Calculated properties

[r²SCAN] amorphous-phase InGaZnO₄, Zn atom (bonded to 4 O; 3.04 Å from the defect) at interstitial H (charge -1; as H on metal; nearest metals Zn at 1.6 Å, Zn at 1.7 Å, Zn at 3.0 Å, Ga at 3.1 Å and Zn at 3.2 Å) (remark: not checked against measurements; a learned potential made the glass; usually not the lowest form at this charge; without the cell's charged background, about 0.2 eV higher per unit of positive charge; with the core hole its sign may differ): initial-state Zn 1s binding energy relative to the average for zinc in the defect-free film = -0.40 eV, Zn 1s binding energy shift in the initial-state approximation, relative to the same atom without the defect = -0.04 eV